With r2SCAN+rVV10, we obtain for a sheet of Ge2SeTe (+6% biaxial strain in its plane) an ionisation energy of 5.08 eV. Calculations on Cd$_3$CTe (Pmmm) with DFT (PBE) yield a cell volume per atom of 23.7 Å^3/atom. Calculations on Pb$_3$ZrTi$_2$O$_9$ (P4mm) ((100) plane strained biaxially by +1.2%) with SevenNet-0 (machine-learned potential) yield a cell volume per atom of 14.5 Å^3/atom. With AM05, we obtain for tetragonal BiInPd₄Y₄ (#83) (fixed Y₄Pd₄AlBi cell) a density of electronic states g(E) within roughly 0.2 eV on either side of the Fermi level of 0.593 states/eV per atom. Calculations on CaSc$_2$Si$_2$O$_8$ (P$\bar{3}$c1) with MACE-MPA-0 (machine-learned potential) yield a cell volume per atom of 14.9 Å^3/atom. Calculations on Sn$_2$PbSeTe$_2$ (P3m1) with PET-OMat-S (machine-learned potential) yield a VRH shear modulus G of 13.55 GPa, an E$_{Hill}$ of 35.23 GPa, a C$_{11}$ of 58.58 GPa, a C$_{12}$ of 19.79 GPa, a C$_{13}$ of 22.67 GPa and a C$_{33}$ of 30.18 GPa. Calculations on SmYO$_2$F$_2$ (R3m) with DFT (PBEsol) yield a magnetization M of 0.83 μ_B/atom. With PBE+D3(BJ), we obtain for rhombohedral antimony(III) iodide (+1% (0001) biaxial strain, out-of-plane dimension fixed) an E$_{strain}$ of 0.845 meV atom⁻¹ and a mean in-plane stress σ$_∥$ (positive = tensile) of 0.324 GPa.